Computed values

According to rev-vdW-DF2, BAs (P6_3/mmc, #194) (ε = +4.5% along [11-20], all other strain components zero) has a mean distance to the nearest neighbour of 1.977 Å, a shortest distance from As to its first shell of neighbours of 1.977 Å and a longest distance from As to its first shell of neighbours of 2.016 Å.

At the DFT (r2SCAN) level, ThZn2 (P6/mmm, #191) (sheared by +1.2% between the [1-100] and [11-20] axes) shows a mean distance to the nearest neighbour of 2.783 Å, a shortest distance from Th to its first shell of neighbours of 3.172 Å and a longest distance from Th to its first shell of neighbours of 3.650 Å.

According to DFT-PBEsol, Ti2CrFe (P4/mmm, #123) (lattice parameters set to V2CrFe values) has a mean distance to the nearest neighbour of 2.462 Å and a mean distance from the Ti site to its 8 nearest neighbours of 2.468 Å.

At the DFT-PBEsol level, delta′-Ti2N (I41/amd) (+2% biaxial strain in the (001) plane, other dimensions held) shows a mean distance to the nearest neighbour of 2.028 Å, a shortest distance from Ti to its first shell of neighbours of 2.028 Å and a longest distance from Ti to its first shell of neighbours of 2.102 Å.

At the DFT-PBE level, PtGe2 (Pnnm, #58) (biaxially strained by +1% in the (100) plane, cell otherwise fixed) shows a mean distance to the nearest neighbour of 2.550 Å, a shortest distance from Pt to its first shell of neighbours of 2.550 Å and a longest distance from Pt to its first shell of neighbours of 2.582 Å.

At the DFT-PBEsol level, InAlAsSb (R3m, #160) (lattice parameters set to InGaAsSb values) shows a mean distance to the nearest neighbour of 2.613 Å and a mean distance from the Al site to its 4 nearest neighbours of 2.598 Å.

At the DFT-PBEsol level, PbSnSSe (Pmm2, #25) (sheared by +4.5% between the [010] and [100] axes) shows a mean distance to the nearest neighbour of 2.860 Å, a shortest distance from S to its first shell of neighbours of 2.753 Å and a longest distance from S to its first shell of neighbours of 3.254 Å.

At the DFT-PBEsol level, In4AlGaAs4Sb2 (P3m1, #156) (ε = -2.4% along [1-100], all other strain components zero) shows a mean distance to the nearest neighbour of 2.558 Å, a shortest distance from In to its first shell of neighbours of 2.613 Å and a longest distance from In to its first shell of neighbours of 2.809 Å.

At the DFT-PBEsol level, chalcopyrite ZnSnSb2 (ε = +1.6% along [001], all other strain components zero) shows a mean distance to the nearest neighbour of 2.691 Å, a shortest distance from Zn to its first shell of neighbours of 2.641 Å and a longest distance from Zn to its first shell of neighbours of 2.641 Å.

According to DFT (LDA), HfTaNb2N4 (Pmm2) (-1.5% biaxial strain in the (001) plane, other dimensions held) has a mean distance to the nearest neighbour of 2.158 Å, a shortest distance from Nb to its first shell of neighbours of 2.163 Å and a longest distance from Nb to its first shell of neighbours of 2.191 Å.

At the DFT-PBE level, GeZrTi2O8 (I-4m2, #119) (lattice parameters set to HfZrTi2O8 values) shows a mean distance to the nearest neighbour of 1.866 Å and a mean distance from the Ge site to its 8 nearest neighbours of 2.249 Å.

According to DFT-PBE, a nanosheet of Hf4PtS8TeSe (biaxial in-plane strain ε = +2.25%) has a mean distance to the nearest neighbour of 2.548 Å, a height between the outermost atoms of 3.497 Å, a shortest distance from Se to its first shell of neighbours of 2.660 Å and a longest distance from Se to its first shell of neighbours of 2.737 Å.

According to DFT-PBE, Ta2NbAsO10 (Amm2, #38) (biaxially strained by +3% in the (001) plane, cell otherwise fixed) has a mean distance to the nearest neighbour of 1.834 Å, a shortest distance from O to its first shell of neighbours of 1.729 Å and a longest distance from O to its first shell of neighbours of 2.034 Å.

At the DFT-PBEsol level, Zn3CTe (P3m1, #156) (lattice parameters set to Zn3CSe values) shows a mean distance to the nearest neighbour of 2.209 Å and a mean distance from the Te site to its 3 nearest neighbours of 2.584 Å.

At the DFT-PBEsol level, MoP (P6_3/mmc, #194) (ε = +3% along [1-100], all other strain components zero) shows a mean distance to the nearest neighbour of 2.453 Å, a shortest distance from P to its first shell of neighbours of 2.448 Å and a longest distance from P to its first shell of neighbours of 2.477 Å.

At the DFT-PBEsol level, GaAlNAs (P3m1) (on the lattice of GaAlNP) shows a mean distance to the nearest neighbour of 2.047 Å and a mean distance from the As site to its 4 nearest neighbours of 2.314 Å.

According to DFT-PBEsol, Ti2NiSi6 (Immm, #71) (lattice parameters set to Co2NiSi6 values) has a mean distance to the nearest neighbour of 2.216 Å and a mean distance from the Ti site to its 8 nearest neighbours of 2.413 Å.

According to DFT-PBEsol, NiCuSn2 (P-3m1, #164) (lattice parameters set to AuCuSn2 values) has a mean distance to the nearest neighbour of 2.674 Å and a mean distance from the Ni site to its 8 nearest neighbours of 2.694 Å.

At the DFT-PBE level, FeCoNi (P3m1, #156) (sheared by +2.4% between the [0001] and [1-100] axes) shows a mean distance to the nearest neighbour of 2.498 Å, a shortest distance from Ni to its first shell of neighbours of 2.498 Å and a longest distance from Ni to its first shell of neighbours of 2.528 Å.

According to DFT (r2SCAN), In3GaAs2Sb2 (Cm, #8) (biaxially strained by +2.4% in the (010) plane, cell otherwise fixed) has a mean distance to the nearest neighbour of 2.648 Å, a shortest distance from In to its first shell of neighbours of 2.679 Å and a longest distance from In to its first shell of neighbours of 2.904 Å.

At the DFT-PBEsol level, MgAg2GeTe4 (I-4) (-2.4% biaxial strain in the (001) plane, other dimensions held) shows a mean distance to the nearest neighbour of 2.631 Å, a shortest distance from Ge to its first shell of neighbours of 2.588 Å and a longest distance from Ge to its first shell of neighbours of 2.588 Å.

According to DFT-PBE, a sheet of GaSbTe3 has a mean distance to the nearest neighbour of 2.889 Å, a height between the outermost atoms of 7.269 Å, a lattice constant a of 4.098 Å, a lattice constant b of 7.271 Å and a mean distance from the Ga site to its 6 nearest neighbours of 2.930 Å.

At the DFT-PBEsol level, TlLuS2 (R-3m) (+2% uniaxial strain along [0001], other dimensions held) shows a mean distance to the nearest neighbour of 2.810 Å, a shortest distance from Lu to its first shell of neighbours of 2.680 Å and a longest distance from Lu to its first shell of neighbours of 2.680 Å.

According to DFT-PBEsol, InAl3N3As (P3m1) (+3% biaxial strain in the (0001) plane, other dimensions held) has a mean distance to the nearest neighbour of 2.028 Å, a shortest distance from In to its first shell of neighbours of 2.159 Å and a longest distance from In to its first shell of neighbours of 2.247 Å.

According to DFT-PBEsol, alpha-MoGe2 (biaxially strained by +3% in the (001) plane, cell otherwise fixed) has a mean distance to the nearest neighbour of 2.625 Å, a shortest distance from Mo to its first shell of neighbours of 2.584 Å and a longest distance from Mo to its first shell of neighbours of 2.869 Å.

According to DFT-PBEsol, VNbO4 (Pc, #7) (biaxially strained by +1.6% in the (001) plane, cell otherwise fixed) has a mean distance to the nearest neighbour of 1.934 Å, a shortest distance from Nb to its first shell of neighbours of 1.912 Å and a longest distance from Nb to its first shell of neighbours of 2.112 Å.

According to DFT-PBE, Sr2ZrTiO6 (P4/mmm, #123) (lattice parameters set to Ba2ZrTiO6 values) has a mean distance to the nearest neighbour of 2.192 Å and a mean distance from the Sr site to its 12 nearest neighbours of 2.929 Å.

At the PBE+D3(BJ) level, PbSnAs2 (R3m, #160) (lattice parameters set to PbGeAs2 values) shows a mean distance to the nearest neighbour of 2.626 Å and a mean distance from the Sn site to its 4 nearest neighbours of 2.608 Å.

According to DFT-PBEsol, SrCaNi4As4 (C2/m, #12) (ε = +3% along [100], all other strain components zero) has a mean distance to the nearest neighbour of 2.508 Å, a shortest distance from As to its first shell of neighbours of 2.334 Å and a longest distance from As to its first shell of neighbours of 2.784 Å.

According to DFT-PBEsol, HfZrSiGe (Pm, #6) (lattice parameters set to HfTiSiGe values) has a mean distance to the nearest neighbour of 2.533 Å and a mean distance from the Zr site to its 7 nearest neighbours of 2.713 Å.

According to DFT-PBE, ordered Mg0.5Zn0.5O (Pm, #6) (biaxially strained by -2.25% in the (001) plane, cell otherwise fixed) has a mean distance to the nearest neighbour of 1.960 Å, a shortest distance from Mg to its first shell of neighbours of 1.948 Å and a longest distance from Mg to its first shell of neighbours of 1.973 Å.

According to DFT-PBE, AgO2 (Fd-3m) (on the lattice of CuO2) has a mean distance to the nearest neighbour of 2.070 Å and a mean distance from the Ag site to its 6 nearest neighbours of 2.070 Å.